Simulation summary

formula, symmetry, system, theory, remark, result
*Si2H6 + *Cl → *SiH3SiH2 + *HCl over Si-terminated TiSi(210) (cell axes b < c < a), -, -, r²SCAN+rVV10//rev-vdW-DF2, not checked against measurements; an adsorbate has partly split, ΔE_rxn (species adsorbed separately) 0.90 eV
gas-phase dissociative ionization e⁻ + HfCpF2 → HfCpF⁺ + F + 2 e⁻, -, -, CCSD(T)//ωB97X-D3(BJ), not checked against measurements, thermochemical threshold at 0 K 13.30 eV
gas-phase reaction SnMe3(acac) → SnMe2(acac) + Me, -, acac: acetylacetonato, PBE0-D3(BJ), -, bond dissociation enthalpy at 298 K 268.9 kJ/mol; entropy of reaction at 298 K and 1 bar 160 J/(mol K)
Sr-substituted polar orthorhombic HfO2 with Sr on 3.12% of cation sites and 1.56% of the O sites vacant to compensate it, -, "(001) film at 0% biaxial strain, one quasi-random Hf31SrO63 cell", LDA, not checked against measurements, computed VBM–CBM gap (counting any defect levels) 3.64 eV
the reaction NbCp2* + H* → Nb(Cp)* + CpH* on Si-terminated NbSi2(10-12), -, -, rev-vdW-DF2, "this method missed its lab check; a lower path, on which other bonds change too, may exist; the barrier may be far too high, as the path may not begin at the reactant's lowest pose; only an estimate, as no saddle converged", barrier height from the separately adsorbed reactants 1.45 eV
cubic InAs, F-43m, "(111) ISF, under 2% compressive biaxial strain in the plane", r²SCAN, -, normal displacement across the fault (positive for expansion) 0.01 Å; change in electron potential energy across the fault in the direction of the cation face 0.013 eV
amorphous 5:1:3 indium-gallium-zinc oxide, -, "O atom (neighbours Ga at 1.82 Å (which has 4 O), In at 2.18 Å (6 O), In at 2.21 Å (6 O); 2.76 Å from the defect) at an O vacancy (charge 0; the missing O was bonded to 2 In and 1 Zn; nearest metals In at 1.4 Å, In at 2.1 Å, Zn at 2.2 Å, In at 3.2 Å and Zn at 3.3 Å)", r²SCAN with a full core hole, such values missed their lab check; a learned potential made the glass, O K-edge absorption onset shift relative to the same atom without the defect 0.01 eV; O K-edge absorption centroid shift relative to the same atom without the defect -0.14 eV
cubic Ta, Im-3m, "freestanding 3.04-nm-thick (110)-oriented thin film, 13 atomic layers, 300 K, current along [1-1-1]", PBEsol + non-self-consistent spin-orbit coupling on rescaled r²SCAN geometries, not checked against measurements; a lower magnetic state may have been missed, Sharvin conductance per unit width 54.6 G₀/nm; ballistic Landauer conductance per cross-sectional area G/A 1.40 ×10¹⁵ S/m²; per-area ballistic conductance ratio (G/A)/(G/A)_bulk 0.773; ratio of electrical conductivity to that of the bulk for a common constant relaxation time 0.627
"TiN(100) surface carrying 1.4 adsorbed fluorine atoms per nm², with no adsorbates beforehand", -, 0.71 nm² cell, r²SCAN+rVV10, -, "mean Bader charge of added F bonded to 1 Ti -0.69 e; d(F-Ti), mean for added F bonded to 1 Ti 1.814 Å"
diffusion of the Al vacancy along the Σ5 (210)[001] symmetric tilt grain boundary in CsCl-type RuAl, -, -, RPBE, not checked against measurements, migration energy barrier in the [001] direction 1.35 eV; migration energy barrier in the [1-20] direction 2.54 eV
"Zn_Ti in TiSi2(111) (C54 phase, Si-terminated, site depth 4.7 Å)", -, axes a < b < c, RPBE on rescaled rev-vdW-DF2 geometries, the same calculation in rev-vdW-DF2 missed its lab check on pure metals; the clean surface is partly reconstructed, substitution energy of Zn for Ti relative to bulk Zn and bulk Ti 3.31 eV
amorphous InGaZnO4, -, "O atom (bonded to 2 In, 1 Ga and 1 Zn; 2.82 Å from the defect) at interstitial H (charge -1; as a hydroxyl; nearest metals Zn at 2.2 Å, Zn at 2.3 Å, Ga at 2.4 Å, In at 2.7 Å and In at 3.0 Å)", r²SCAN, "such values missed their lab check; a learned potential made the glass; it may ionize in a larger cell; metals trap two of the electrons, and in HSE06 such forms are almost never as stable as charge +1; includes a lasting rearrangement of the glass", NQCC C_Q for ¹⁷O 3.65 MHz; asymmetry parameter η of the electric field gradient tensor 0.37
cubic Cu, Fm-3m, "substitutional Fe on the Cu site at the 1/2⟨110⟩ 60° dislocation, Burgers vector 1/2⟨110⟩, line along ⟨110⟩, glide plane (111), one defect per 7.6 Å of line", r²SCAN on PBEsol geometries, "this method missed its lab check; only the best place tried, as it's hardly bound or is repelled", "segregation energy to the dislocation, sign chosen so that positive means attraction 0.07 eV"
"InGaZnO4:Ta (R3m, 25% substitution on the Zn site, [Ta] = 3.1×10²¹ cm⁻³)", -, "crystal with Ga and Zn in separate layers, periodic array of neutral dopants, at the undoped r2SCAN lattice, site symmetry m, no spin-orbit coupling", LAK on r²SCAN geometries, "not checked against measurements; another form is close in energy, and other methods may prefer it", doping-induced conduction band edge shift (aligned at the host cores) -0.136 eV; spectral weight PKm(k) of the conduction band edge state 97 %; proportion of the CBM wavefunction residing on Ta 2.4 %; minority-spin CBM minus majority-spin CBM 0.093 eV
"clean NiSi(010) (Pnma setting, b the shortest axis)", -, "surface Si atom (bonded to 4 Ni and Si, and to C of the adsorbate; 0.1 Å above the adsorbate-free surface's top heavy atom) beside reacted EtCOOH (split into C3H5O (on Ni and Si) and OH (on Si)), coverage 0.89 per nm²", r²SCAN on r²SCAN+rVV10 geometries, "the thin slab distorts; the surface is metastable, as it has a lower form; other products may be lower", Bader effective charge of silicon in the ground state 1.02 e; Bader charge of Si with the core hole (hole charge included) 0.18 e
In-Zn-O in the amorphous phase (In:Zn at. ratio 1:1), -, "O atom (bonded to 3 In and 1 Zn; 3.54 Å from the defect) at interstitial H (charge +1; as a hydroxyl; nearest metals In at 2.5 Å, In at 2.6 Å, In at 2.9 Å, In at 3.2 Å and Zn at 3.2 Å)", r²SCAN, "not checked against measurements; a learned potential made the glass; includes a lasting rearrangement of the glass; without the cell's charged background, about 0.2 eV higher per unit of positive charge; with the core hole its sign may differ", "O 1s BE shift (initial state only) vs. mean O BE of the defect-free film -0.01 eV; O 1s binding energy shift without final-state effects, relative to the same atom in the absence of the defect 0.03 eV"